{"compound": "tetragonal Nb8Ru(101) surface", "space_group": "I4/mmm", "system": "t_film = 12.3 Å", "method": "WC", "remark": "doubtful: it includes the strain energy of another functional's geometry", "surface energy per unit area [J/m^2]": 2.87}
{"compound": "Ga2Te5", "space_group": "I4/m", "system": "(101) surface, 5.1 Å film", "method": "PET-MAD-S 1.6+D3(BJ) (machine-learned potential)", "surface energy per unit area [J/m^2]": 0.26}
{"compound": "tetragonal CaY2Zn2(101) surface", "space_group": "P4/mbm", "system": "t_film = 11.8 Å", "method": "DFT (PBEsol)", "surface energy per unit area [J/m^2]": 1.02}
{"compound": "monoclinic TaW5(110) surface", "space_group": "C2/m", "system": "t_film = 12.0 Å", "method": "HSE06 hybrid DFT", "remark": "doubtful: it includes the strain energy of another functional's geometry", "surface energy per unit area [J/m^2]": 4.19}
{"compound": "hexagonal Au3Ca2Zn6(10-10) surface", "space_group": "P-62m", "system": "t_film = 19.8 Å", "method": "HSE06 hybrid DFT", "remark": "doubtful: it includes the strain energy of another functional's geometry", "surface energy per unit area [J/m^2]": 0.94}
{"compound": "Zr3N2", "space_group": "R3m", "system": "(11-20) surface, 4.8 Å film", "method": "HISS", "remark": "doubtful: it includes the strain energy of another functional's geometry", "surface energy per unit area [J/m^2]": 2.31}
{"compound": "hexagonal GeSi2Ti3Zr3(10-10) surface", "space_group": "P-62m", "system": "t_film = 12.2 Å", "method": "HSE06 hybrid DFT", "remark": "doubtful: it includes the strain energy of another functional's geometry", "surface energy per unit area [J/m^2]": 2.55}
{"compound": "orthorhombic GaIn2Sb3(010) surface", "space_group": "Imm2", "system": "t_film = 6.8 Å", "method": "DFT (PBEsol)", "surface energy per unit area [J/m^2]": 0.50}
{"compound": "rhombohedral B4Ni(11-20) surface", "space_group": "R-3m", "system": "t_film = 10.1 Å", "method": "PET-OMat-S (machine-learned potential)", "surface energy per unit area [J/m^2]": 2.00}
{"compound": "trigonal C3HfZr2(10-10) surface", "space_group": "P-3m1", "system": "t_film = 14.2 Å", "method": "TM", "remark": "doubtful: it includes the strain energy of another functional's geometry", "surface energy per unit area [J/m^2]": 4.05}
{"compound": "La3CoAl3Sn2", "space_group": "P-62m", "system": "(10-10) surface, 6.4 Å film", "method": "HSE06 hybrid DFT", "remark": "doubtful: it includes the strain energy of another functional's geometry", "surface energy per unit area [J/m^2]": 0.94}
{"compound": "InSb-IV(110) surface", "space_group": "Cmcm", "system": "t_film = 4.3 Å", "method": "MS1", "remark": "doubtful: it includes the strain energy of another functional's geometry", "surface energy per unit area [J/m^2]": 0.45}
{"compound": "orthorhombic BNTi2(100) surface", "space_group": "Cmcm", "system": "t_film = 6.2 Å", "method": "SevenNet-l3i5 (machine-learned potential)", "surface energy per unit area [J/m^2]": 2.79}
{"compound": "TiB", "space_group": "Cmcm", "system": "(100) surface, 4.9 Å film", "method": "DFT (PBEsol)", "surface energy per unit area [J/m^2]": 3.54}
{"compound": "tetragonal AlGeSc(100) surface", "space_group": "P4/nmm", "system": "t_film = 15.4 Å", "method": "r2SCAN meta-GGA", "surface energy per unit area [J/m^2]": 1.23}
{"compound": "orthorhombic PdSnZr(010) surface", "space_group": "Pnma", "system": "t_film = 4.5 Å", "method": "HSE06 hybrid DFT", "remark": "doubtful: it includes the strain energy of another functional's geometry", "surface energy per unit area [J/m^2]": 1.29}
{"compound": "ZrAu3", "space_group": "Pmmn", "system": "(100) surface, 9.6 Å film", "method": "r2SCAN meta-GGA", "surface energy per unit area [J/m^2]": 1.36}
{"compound": "Mg6Ir2Ag", "space_group": "P-3m1", "system": "(0001) surface, 8.5 Å film", "method": "DFT (PBEsol)", "surface energy per unit area [J/m^2]": 1.11}
{"compound": "orthorhombic BiMoO4(010) surface", "space_group": "Pnc2", "system": "t_film = 8.1 Å", "method": "PET-OMat-S (machine-learned potential)", "surface energy per unit area [J/m^2]": 0.11}
{"compound": "monoclinic Ge4MoRu(100) surface", "space_group": "P21/m", "system": "t_film = 18.9 Å", "method": "r2SCAN meta-GGA", "surface energy per unit area [J/m^2]": 1.19}
{"compound": "Y5Ag", "space_group": "P4/mmm", "system": "(110) surface, 10.0 Å film", "method": "r2SCAN+D3(BJ)+SOC", "surface energy per unit area [J/m^2]": 1.11}
{"compound": "orthorhombic AlPdY(001) surface", "system": "t_film = 7.7 Å", "method": "r2SCAN+D3(BJ)-ATM", "surface energy per unit area [J/m^2]": 1.68}
{"compound": "monoclinic ordered Cs0.4Li0.6Br(010) surface", "space_group": "C2/m", "system": "t_film = 4.3 Å", "method": "HSE06 hybrid DFT", "surface energy per unit area [J/m^2]": 0.11}
{"compound": "tetragonal LaPb(001) surface", "space_group": "I41/amd", "system": "t_film = 22.1 Å", "method": "r2SCAN+SOC", "remark": "doubtful: it includes the strain energy of another functional's geometry", "surface energy per unit area [J/m^2]": 0.51}